| compound | space group | case | method | remark | result |
|---|---|---|---|---|---|
| V_O defect in amorphous InGaZnO4 with a low density of 5.53 g/cm³ | - | 168-atom sample no. 2 | HSE06 (relaxed in HSE06) + transition-state theory with r²SCAN prefactors | a learned potential made the glass; not checked against measurements | log10 of the defect diffusion coefficient in cm²/s at 100 °C, with the Fermi level at the CBM and trapping at charge 0 -23.4; log10 of the defect diffusion coefficient in cm²/s at 200 °C, with the Fermi level at the CBM and trapping at charge 0 -18.9; log10 of the defect diffusion coefficient in cm²/s at 300 °C, with the Fermi level at the CBM and trapping at charge 0 -16.1; log10 of the defect diffusion coefficient in cm²/s at 400 °C, with the Fermi level at the CBM and trapping at charge 0 -14.1 |
| Mo | Im-3m | solute element Sn at the (110)-oriented free surface, unreconstructed, with the step along [1-11], on the vicinal (5 4 -1) surface with terraces 11.5 Å wide, one Sn per 8.1 Å of step, with Sn in place of a top-layer Mo atom in the terrace's middle | DFT (PBEsol) | converged only to about 0.04 eV | work-function shift Δφ with respect to the clean surface -0.03 eV |
| an isolated pair of neutral H and Br atoms | - | lowest electronic state found, classical scattering by the repulsive part of the potential, Br striking H at rest, by laboratory energy | scalar-relativistic r²SCAN | not checked against measurements | nuclear stopping power per unit atomic number density at 8027 eV 182 eV Å²; nuclear stopping power per unit atomic number density at 24081 eV 240 eV Å²; nuclear stopping power per unit atomic number density at 80270 eV 278 eV Å²; nuclear stopping power per unit atomic number density at 240810 eV 267 eV Å² |
| clean Si(100)-p(2×2) with buckled dimers | - | band of the rock of CH3 bonded to Si (the highest in wavenumber of 3 such; 3 modes per cell) at the reacting site after the step SiMe3Cl → SiMe3* + Cl*, 1.2 nm² cell | DFT (PBEsol) | not checked against measurements; the product may have lower forms | per-cell infrared absorption intensity for light polarized normal to the surface 68 km/mol |
| CH2OH⁺ + CF3 + 2e⁻ fragmentation channel of gas-phase CF3CH2OH under electron impact | - | parent molecule: 2,2,2-trifluoroethanol | r²SCAN-D4//ωB97X-D3(BJ) | - | 0 K thermochemical threshold energy 11.46 eV |
| low-cristobalite SiO2(101) carrying 4.9 single silanol (≡Si–OH) sites per nm² | - | etch step (*O)3TiF + HF(g) + H2O(g) → (*O)2TiF2···*OH + H2O(g) (HF adding across the Ti-O back bond, with H2O as the proton's relay; Ti in place of the reacting Si atom), 1.63 nm² cell | r²SCAN+rVV10 | - | highest occupied orbital energy ε_HOMO of the slab relative to E_vac (post-step, any volatile product removed) -8.34 eV; E_LUMO − E_vac of the slab (after the step, any gaseous product desorbed) -3.97 eV; dipole moment change Δμz per cell (z pointing out of the surface, after minus before the step, any volatile product removed) -0.20 e Å |
| diamond-cubic Ge | Fd-3m | Vac_Ge–O_i complex, in its lowest form at each charge | hybrid DFT (HSE06) | - | thermodynamic transition level ε(-1/-2) relative to the valence band maximum at a hydrostatic volumetric strain of -1.5% 0.609 eV; thermodynamic transition level ε(-1/-2) relative to the valence band maximum at a hydrostatic volumetric strain of +1.5% 0.569 eV; Ev-referenced -1/-2 charge-state transition energy at -2% biaxial strain in the (001) plane, most favourable orientation 0.605 eV; Ev-referenced -1/-2 charge-state transition energy at +2% biaxial strain in the (001) plane, most favourable orientation 0.395 eV; ε(-1/-2) − E_VBM for the lowest-energy orientation under [110] uniaxial stress at -1% strain 0.508 eV; ε(-1/-2) − E_VBM for the lowest-energy orientation under [110] uniaxial stress at +1% strain 0.546 eV |
| (100) surface of Si0.5Ge0.5 in the 2×1 reconstruction with one H at each end of every dimer | - | etch step (*Si)Si(OH)3 + H2O(g) → *SiH + Si(OH)4(g) (H2O breaking the last Si-Si back bond; once the site has reacted with 2 H2O), at the Si that starts bonded to O at 1.63, O at 1.64, O at 1.65 and Si at 2.36 Å, whose 2.36 Å bond breaks, 1.22 nm² cell | transition-state theory on HSE06-D3(BJ)//r²SCAN+rVV10 | r2SCAN+rVV10 missed its lab check on barriers; one random arrangement of the alloy | common logarithm of the rate in s⁻¹ per empty site for crossing the barrier from the gas at 1 Torr and 25 °C -17.5; common logarithm of the rate in s⁻¹ per empty site for crossing the barrier from the gas at 1 Torr and 250 °C -9.3; common logarithm of the rate in s⁻¹ per empty site for crossing the barrier from the gas at 1 Torr and 600 °C -5.0; log10(k/s⁻¹) for barrier crossing from the adsorbed state at 25 °C -13.5; log10(k/s⁻¹) for barrier crossing from the adsorbed state at 250 °C -2.8; log10(k/s⁻¹) for barrier crossing from the adsorbed state at 600 °C 2.8 |
| bare α-Al2O3(0001) | - | ordered monolayer of the phosphonic acid C6H7O3P (R-PO(OH)2 → RPO3H* + H*, R = phenyl, H* on a surface anion) | r²SCAN+rVV10 on rev-vdW-DF2 geometries | this kind of calculation missed its lab check; at one density or more, protons moved, so the layer isn't quite the equation's product; at one density or more, includes a rearrangement of the surface | surface coverage that minimizes the energy per molecule (out of 2.56, 3.41 and 5.11) 2.56 molecules/nm² |
| gas-phase dissociation BH3(SMe2) → BH2(SMe2) + H | - | - | PBE0-D3(BJ)//ωB97X-D3(BJ) | not checked against measurements | ΔE_diss(0 K) 3.84 eV |
| single gas-phase pair of neutral Ne and Rh atoms | - | lowest electronic state found, relative to the separate atoms | scalar-relativistic MP2 | not checked against measurements | interaction energy ΔE_int at 0.6 Å 486.0 eV; interaction energy ΔE_int at 0.7 Å 282.8 eV; interaction energy ΔE_int at 0.8 Å 173.2 eV; interaction energy ΔE_int at 1 Å 70.37 eV; interaction energy ΔE_int at 1.1 Å 44.85 eV; interaction energy ΔE_int at 1.2 Å 28.42 eV |
| gas-phase dissociative ionization e⁻ + Zn(CH2tBu)Cl → ZnCl⁺ + CH2tBu + 2 e⁻ | - | - | ωB97M-V//ωB97X-D3(BJ) | not checked against measurements | 0 K thermochemical threshold energy 11.99 eV |